MgAg6 [R-3m]; r2SCAN; interband part of Im ε(ω) at a photon energy of 0.5 eV 48; interband part of Im ε(ω) at a photon energy of 0.75 eV 11; interband part of Im ε(ω) at a photon energy of 1 eV 4.4; interband part of Im ε(ω) at a photon energy of 1.25 eV 2.3; interband part of Im ε(ω) at a photon energy of 1.5 eV 1.3; interband part of Im ε(ω) at a photon energy of 2 eV 0.64
Zr2IrGa2 [P4/mbm]; r2SCAN; interband part of Im ε(ω) at a photon energy of 0.5 eV 32; interband part of Im ε(ω) at a photon energy of 0.75 eV 29; interband part of Im ε(ω) at a photon energy of 1 eV 25; interband part of Im ε(ω) at a photon energy of 1.25 eV 21; interband part of Im ε(ω) at a photon energy of 1.5 eV 23; interband part of Im ε(ω) at a photon energy of 2 eV 18
Sc$_{5}$CS$_{5}$ [C2/m]; r2SCAN; interband part of Im ε(ω) at a photon energy of 0.5 eV 2.9; interband part of Im ε(ω) at a photon energy of 0.75 eV 1.8; interband part of Im ε(ω) at a photon energy of 1 eV 1.4; interband part of Im ε(ω) at a photon energy of 1.25 eV 1.8; interband part of Im ε(ω) at a photon energy of 1.5 eV 0.85; interband part of Im ε(ω) at a photon energy of 2 eV 3.3
Y$_{2}$Ru$_{2}$Ge$_{2}$C [C2/m]; r2SCAN; interband part of Im ε(ω) at a photon energy of 0.5 eV 32; interband part of Im ε(ω) at a photon energy of 0.75 eV 34; interband part of Im ε(ω) at a photon energy of 1 eV 28; interband part of Im ε(ω) at a photon energy of 1.25 eV 23; interband part of Im ε(ω) at a photon energy of 1.5 eV 17; interband part of Im ε(ω) at a photon energy of 2 eV 15
MgCoSi [Pnma]; r2SCAN; interband part of Im ε(ω) at a photon energy of 3 eV 12; interband part of Im ε(ω) at a photon energy of 5 eV 8.5
BaNiSb$_{2}$ [Fmm2]; r2SCAN+rVV10; interband part of Im ε(ω) at a photon energy of 0.5 eV 44; interband part of Im ε(ω) at a photon energy of 0.75 eV 30; interband part of Im ε(ω) at a photon energy of 1 eV 16; interband part of Im ε(ω) at a photon energy of 1.25 eV 13; interband part of Im ε(ω) at a photon energy of 1.5 eV 16; interband part of Im ε(ω) at a photon energy of 2 eV 12
HfRuB$_{4}$ [Cmmm]; r2SCAN; interband part of Im ε(ω) at a photon energy of 0.5 eV 37; interband part of Im ε(ω) at a photon energy of 0.75 eV 28; interband part of Im ε(ω) at a photon energy of 1 eV 27; interband part of Im ε(ω) at a photon energy of 1.25 eV 25; interband part of Im ε(ω) at a photon energy of 1.5 eV 20; interband part of Im ε(ω) at a photon energy of 2 eV 19
BaAg3Ga2 [P6/mmm]; r2SCAN; interband part of Im ε(ω) at a photon energy of 0.5 eV 82; interband part of Im ε(ω) at a photon energy of 0.75 eV 42; interband part of Im ε(ω) at a photon energy of 1 eV 23; interband part of Im ε(ω) at a photon energy of 1.25 eV 25; interband part of Im ε(ω) at a photon energy of 1.5 eV 19; interband part of Im ε(ω) at a photon energy of 2 eV 15
La$_{2}$GaP [Cmcm]; r2SCAN+rVV10; interband part of Im ε(ω) at a photon energy of 0.5 eV 27; interband part of Im ε(ω) at a photon energy of 0.75 eV 11; interband part of Im ε(ω) at a photon energy of 1 eV 7.3; interband part of Im ε(ω) at a photon energy of 1.25 eV 9.8; interband part of Im ε(ω) at a photon energy of 1.5 eV 13; interband part of Im ε(ω) at a photon energy of 2 eV 11
ScTaAg [P4/nmm]; r2SCAN; interband part of Im ε(ω) at a photon energy of 0.5 eV 45; interband part of Im ε(ω) at a photon energy of 0.75 eV 24; interband part of Im ε(ω) at a photon energy of 1 eV 19; interband part of Im ε(ω) at a photon energy of 1.25 eV 26; interband part of Im ε(ω) at a photon energy of 1.5 eV 23; interband part of Im ε(ω) at a photon energy of 2 eV 20
HfSn [P2$_{1}$3]; r2SCAN; interband part of Im ε(ω) at a photon energy of 0.5 eV 76; interband part of Im ε(ω) at a photon energy of 0.75 eV 56; interband part of Im ε(ω) at a photon energy of 1 eV 34; interband part of Im ε(ω) at a photon energy of 1.25 eV 23; interband part of Im ε(ω) at a photon energy of 1.5 eV 17; interband part of Im ε(ω) at a photon energy of 2 eV 15
ZrNiPtIn [F$\bar{4}$3m]; r2SCAN; interband part of Im ε(ω) at a photon energy of 0.5 eV 61; interband part of Im ε(ω) at a photon energy of 0.75 eV 48; interband part of Im ε(ω) at a photon energy of 1 eV 22; interband part of Im ε(ω) at a photon energy of 1.25 eV 12; interband part of Im ε(ω) at a photon energy of 1.5 eV 10; interband part of Im ε(ω) at a photon energy of 2 eV 15